First-principles data

formula, case, theory, remark, result
bare Ru(0001) surface, "bis(ethylcyclopentadienyl)ruthenium adsorbed on a full inhibitor layer of acetylacetone (enol) (bound by Hacac → C5H7O2* + ½ H2; 2.5 per nm²), 1.57 nm² cell", optB88-vdW//r2SCAN+rVV10, not checked against measurements, energy change on adsorption of the intact molecule (negative if bound) -1.17 eV
gaseous GeF4(py), name: tetrafluoro(pyridine)germanium, ωB97M-V//ωB97X-D3(BJ), -, "negative of the cation's reorganisation energy from the neutral geometry (cation fragments into a loose complex) -0.94 eV; ΔE_relax (anion, neutral geometry → anion geometry) -0.65 eV"
a-InGaZnO (In:Ga:Zn = 1:3:6), "O atom (bonded to 1 In, 1 Ga and 1 Zn at 1.80 to 2.11 Å), defect-free, quenched sample 1", r2SCAN with semicore states, such values missed their lab check; a learned potential made the glass, C_Q(¹⁷O) 5.73 MHz
the gas-phase dissociation WMe6⁻ → WMe5⁻ + CH3, -, ωB97M-V//ωB97X-D3(BJ), not checked against measurements, dissociation energy at 0 K 2.15 eV
reaction Mo((CH3)3CN)2(N(CH3)2)2* → Mo((CH3)3CN)(N(CH3)2)2* + (CH3)3CN* on Mo(110) precovered with 2.3 (CH3)3CN per nm², 1.75 nm² cell, harmonic transition-state theory on rev-vdW-DF2, "this method missed its lab check on clean surfaces' barriers; may be too fast, as any rise to the separated fragments isn't counted", "lg(k_fwd/s⁻¹) at 200 °C 3.3; lg(k_fwd/s⁻¹) at 300 °C 4.9; lg(k_fwd/s⁻¹) at 400 °C 6.0; log10 γ (reaction probability per gas-phase collision with the surface, no blocking by the layer, 300 °C) -5.2"
CO₂/Ir(211), -, RPBE//rev-vdW-DF2, the same calculation in rev-vdW-DF2 missed its lab check, "Ead (negative = bound) -0.07 eV; ΔE_form with H₂O, CH₄ and H₂ gases as the energy reference 1.95 eV"
gas-phase silyl group transfer between AlH(CH₃)₂ and SiH₄ producing AlH(SiH₃)(CH₃) and CH₄, -, transition-state theory with Eckart tunneling on PW6B95-D3(BJ)//ωB97X-D3(BJ), not checked against measurements, base-10 logarithm of the limiting high-pressure rate constant k∞ in cm³ molecule⁻¹ s⁻¹ at 100 °C -29.6; base-10 logarithm of the limiting high-pressure rate constant k∞ in cm³ molecule⁻¹ s⁻¹ at 200 °C -26.1; base-10 logarithm of the limiting high-pressure rate constant k∞ in cm³ molecule⁻¹ s⁻¹ at 300 °C -23.7; base-10 logarithm of the limiting high-pressure rate constant k∞ in cm³ molecule⁻¹ s⁻¹ at 400 °C -22.0
"splitting of SiH₃SiH₂SiH₂* into SiH₃SiH₂* and SiH₂* on the silicon-terminated (021) face of ZrSi₂ (c the shortest axis, b the longest)", -, rev-vdW-DF2, not checked against measurements, reaction energy with each species adsorbed separately -0.63 eV
interstitial H near the interface of SiO2 on Si(110), "5.2 Å into the amorphous SiO2 from interface 2, bonded to 1 O at charge +1, bonded to 1 Si at charge -1, Fermi level at the VBM of Si, against H2 molecules", HSE06, one site in one model; not checked against measurements, formation energy (q = +1) 0.74 eV; formation energy (q = -1) 3.04 eV
periclase (magnesium monoxide), "Na atom occupying a Mg lattice site (Na_Mg), in its lowest form at each charge", HSE06, not checked against measurements, "hydrostatic strain-induced shift in formation energy for charge state q = -1 at ΔV/V = -1.5%, with EF at the valence band maximum 87 meV; hydrostatic strain-induced shift in formation energy for charge state q = -1 at ΔV/V = +1.5%, with EF at the valence band maximum -87 meV; ΔEf at -2% biaxial strain in the (001) plane, lowest-energy defect orientation, q = -1, EF = E_VBM 111 meV; ΔEf at +2% biaxial strain in the (001) plane, lowest-energy defect orientation, q = -1, EF = E_VBM -182 meV; ΔE_form (-1% strain, uniaxial stress ∥ [110], q = -1, EF at VBM, most stable orientation) 5 meV; ΔE_form (+1% strain, uniaxial stress ∥ [110], q = -1, EF at VBM, most stable orientation) -84 meV"
"H-Ge(100) surface (2×1, 1 H on each dimer atom)", "etch step (*Ge)GeF3 + HF(g) + H2O(g) → *GeH + GeF4(g) + H2O(g) (HF breaking the last Ge-Ge back bond, with H2O as the proton's relay; once the site has reacted with 2 HF), 1.28 nm² cell", r2SCAN+rVV10, may include the relief of strain in an etched pit, ZPE contribution to the overall reaction energy (reactants and products both separated) 0.00 eV
a-InGaZnO (In:Ga:Zn = 2:2:1), "O atom (of a hydroxyl; neighbours Ga at 2.02 Å (which has 5 O), Zn at 2.07 Å (4 O), In at 2.48 Å (6 O); H at 0.979 Å; 0.98 Å from the defect) at interstitial H (charge +1; as a hydroxyl; nearest metals Ga at 2.5 Å, Zn at 2.6 Å, In at 2.8 Å, In at 2.8 Å and In at 3.0 Å), 1 eV broadening, energy scale calibrated to ZnO's measured peak", r2SCAN with a full core hole, not checked against measurements; a learned potential made the glass, oxygen K-shell absorption cross-section σ at the spectrum's only peak 1.43 Mb